DFT results

compound & space group & method & energy of formation [eV per atom] \\
\hline
Ti$_2$Sc$_2$O$_7$ & C2/m & r²SCAN & -3.56 \\
Cd3Ti2O7 & Cmc21 & r²SCAN & -2.29 \\
Heusler MnFe$_2$Si & - & r²SCAN & -0.18 \\
GaTiGe & Cmcm & r2SCAN+rVV10 & -0.48 \\
ScInTe3 & R3m & optB86b-vdW & -0.75 \\
Zr6CI12 & R-3 & r²SCAN & -1.11 \\
Ta$_2$CoZn$_2$O$_8$ & C2/c & r²SCAN & -2.35 \\
ordered CdSe$_{0.25}$S$_{0.75}$ & R3m & HSE & -0.76 \\
PtTm$_2$N$_2$ & I4/mmm & HSE & -1.61 \\
Zn$_4$ScLa & P6/mmm & r²SCAN & -0.42 \\
TlCd$_3$Mg$_6$ & P2$_1$/m & r²SCAN & -0.07 \\
Ge$_3$Te$_4$ & C2/m & r²SCAN & -0.02 \\
La$_2$N & R-3m & optB86b-vdW & -0.97 \\
ordered Ag$_2$Te$_{0.5}$Se$_{2.5}$ & I4/m & r2SCAN+rVV10 & -0.09 \\
inverse perovskite InTm$_3$N & - & r2SCAN+rVV10 & -1.27 \\
AgBa & Pnma & r2SCAN+rVV10 & -0.24 \\
TiTe$_5$ & Cmcm & vdW-DF-cx & -0.36 \\
ordered CuIn$_{0.5}$Ga$_{0.5}$Se$_2$ & I-42m & r²SCAN & -0.56 \\
3R-AgNiO2 & R-3m & r²SCAN & -0.80 \\
Hf$_2$ScN$_2$ & Immm & r²SCAN & -1.59 \\
bismuth oxysulfide & I4/mmm & r2SCAN+rVV10 & -1.11 \\
Au3Sn & I4/mmm & r²SCAN & 0.01 \\
TiFeAs & P-62m & r²SCAN & -0.68 \\
Na$_2$CsP & Pmmn & HSE & -0.32 \\